First-principles data

crystal, space group, system, theory, remark, result
CuGe3Te4, "Cmmm, orthorhombic", 4 GPa, GGA-PBE, -, longest distance from Cu to its first shell of neighbours 2.796 Å; change in volume -6.274 %
SnZnTe2, -, sheet, r²SCAN, doubtful, electron affinity 4.70 eV